Simulation summary

When a freestanding 1.17 nm thick membrane with (11-20) surface orientation, made of TaN (P-6m2, no. 187) (8 atomic layers) is calculated with PBEsol on rescaled r2SCAN geometries (remark: functionals differ widely on its moments), the electronic density of states at the Fermi energy, N(E$_F$) is 0.358 states/(eV atom).

When a freestanding 0.23 nm thick membrane with (110) surface orientation, made of WSi$_2$ (I4/mmm, no. 139) (1 atomic layer) is calculated with RPBE on rescaled r2SCAN geometries, the electronic density of states at the Fermi energy, N(E$_F$) is 0.699 states/(eV atom).

When randomly distributed Si vacancies in PtSi (Pnma, no. 62) (12.0 per 100 lattice sites, or 24% of the Si sites) is calculated with PBEsol (remark: the perfect host distorts too; a cell changed shape, which a film might not allow), the electronic density of states at the Fermi energy, N(E$_F$) is 0.32 states/(eV atom).

When randomly placed Al vacancies in Al3Ti (I4/mmm) (D022 structure, 6.2 per 100 lattice sites, or 8% of the Al sites) is calculated with PBEsol, the electronic density of states at the Fermi energy, N(E$_F$) is 0.62 states/(eV atom).

We ran r2SCAN on PBEsol geometries on randomly distributed V vacancies in VSi$_2$ (P6$_2$22, no. 180) (5.8 per 100 lattice sites, or 17% of the V sites) and found that its electronic density of states at the Fermi energy, N(E$_F$) is 0.38 states/(eV atom).

When a freestanding 3.05 nm thick membrane with (10-10) surface orientation, made of Ru (P6$_3$/mmc, no. 194) (26 atomic layers, both faces Ru-terminated and cut 0.78 Å above the next layer) is calculated with r²SCAN (remark: magnetic here, unlike the bulk, perhaps spuriously; functionals differ widely on its moments), the electronic density of states at the Fermi energy, N(E$_F$) is 0.826 states/(eV atom).

When amorphous W5Si3 (melt-quenched) is calculated with LDA on PBEsol geometries (remark: a learned potential made the glass), the D(E$_F$) is 0.56 states/(eV atom) and the energy above the I4/mcm crystal is 0.293 eV/atom.

When a free-standing 4.04 nm thick (100) film of Ir (Fm-3m) (21 atomic layers) is calculated with PBEsol on rescaled r2SCAN geometries (remark: a lower magnetic state may have been missed), the electronic density of states at the Fermi energy, N(E$_F$) is 0.927 states/(eV atom).

When a free-standing 0.46 nm diameter [110] nanowire of CoAl (Pm-3m) (6 atoms per repeat, as Al3Co3) is calculated with RPBE on rescaled PBEsol geometries (remark: partly reconstructed from the ideal cut), the electronic density of states at the Fermi energy, N(E$_F$) is 0.422 states/(eV atom).

We ran r²SCAN on a free-standing 1.56 nm diameter [111] nanowire of RuAl (Pm-3m) (74 atoms per repeat, as Al37Ru37) (remark: magnetic here, unlike the bulk, perhaps spuriously; functionals differ widely on its moments) and found that its electronic density of states at the Fermi energy, N(E$_F$) is 0.632 states/(eV atom).

When an isolated [100] nanowire with a diameter of 0.42 nm, made of CoSi$_2$ (Fm-3m, no. 225) (6 atoms per repeat, as Co2Si4) is calculated with r²SCAN (remark: magnetic here, unlike the bulk, perhaps spuriously), the electronic density of states at the Fermi energy, N(E$_F$) is 0.220 states/(eV atom).

When an isolated [100] nanowire with a diameter of 1.21 nm, made of Rh (Fm-3m, no. 225) (32 atoms per repeat) is calculated with PBEsol on rescaled r2SCAN geometries (remark: functionals differ widely on its moments), the electronic density of states at the Fermi energy, N(E$_F$) is 1.36 states/(eV atom).

We ran r2SCAN on PBEsol geometries on randomly distributed Ir vacancies in IrAl (Pm-3m, no. 221) (6.1 per 100 lattice sites, or 12% of the Ir sites) and found that its electronic density of states at the Fermi energy, N(E$_F$) is 0.18 states/(eV atom).

We ran PBEsol on rescaled r2SCAN geometries on a freestanding 1.78 nm thick membrane with (101) surface orientation, made of MoSi$_2$ (I4/mmm, no. 139) (18 atomic layers, both faces Si-terminated and cut 0.99 Å above the next Mo layer) and found that its electronic density of states at the Fermi energy, N(E$_F$) is 0.312 states/(eV atom).

When random substitution of aluminum by silicon in Al (Fm-3m, no. 225) (12.0 per 100 lattice sites) is calculated with LDA on PBEsol geometries, the electronic density of states at the Fermi energy, N(E$_F$) is 0.41 states/(eV atom).

When random substitution of nickel by silicon in Ni$_2$Si (Pnma, no. 62) (12.0 per 100 lattice sites, or 18% of the Ni sites) is calculated with r2SCAN on PBEsol geometries (remark: many defects may have changed form on relaxing; a cell changed shape, which a film might not allow), the electronic density of states at the Fermi energy, N(E$_F$) is 0.39 states/(eV atom).